titanium monosilicide in P6₃/mmc; MACE-MPA-0 (machine-learned potential); energy relative to the Cmmm phase 487.4 meV atom⁻¹
Lu₃Si₂F in P-4m2; DFT-PBEsol; E_f -1.09 eV per atom